DFT results

orthorhombic Y2Pd4Ga3 in Cmce / DFT-r2SCAN / ρ × λ (worst axis): 17.6 ×10⁻¹⁶ Ω m²
monoclinic Cu3TeS2 in C2/m / DFT-r2SCAN / ρ × λ (worst axis): 35.1 ×10⁻¹⁶ Ω m²
tetragonal Ba5Mg4Zn4 in I4/m / DFT-r2SCAN / ρ × λ (worst axis): 45.9 ×10⁻¹⁶ Ω m²
FePt3Cu in C2/c / DFT-r2SCAN / ρ × λ (worst axis): 20.1 ×10⁻¹⁶ Ω m² / spin polarization P of the electric current: 53 %
TaNb4W3 in Pmna / DFT-r2SCAN / ρ × λ (worst axis): 6.19 ×10⁻¹⁶ Ω m²
tetragonal SrAg2As2 in I4/mmm / DFT-r2SCAN / ρ × λ (worst axis): 30.1 ×10⁻¹⁶ Ω m²
ZnAl6 in Cmcm / DFT-r2SCAN / ρ × λ (worst axis): 10.5 ×10⁻¹⁶ Ω m²
triclinic Rh2IrZn9 in P-1 / DFT-r2SCAN / ρ × λ (worst axis): 18.3 ×10⁻¹⁶ Ω m²
La3Zn2In3 in Immm / DFT-r2SCAN / ρ × λ (worst axis): 40.8 ×10⁻¹⁶ Ω m²
orthorhombic HfCu2Zn10 in Fmmm / DFT-r2SCAN / ρ × λ (worst axis): 18.3 ×10⁻¹⁶ Ω m²
tetragonal Y5Rh2In in I4/mcm / DFT-r2SCAN / ρ × λ (worst axis): 28.3 ×10⁻¹⁶ Ω m² / spin polarization P of the electric current: -13 %
rhombohedral LaNiRhGa in R3m / DFT-r2SCAN / ρ × λ (worst axis): 23.7 ×10⁻¹⁶ Ω m²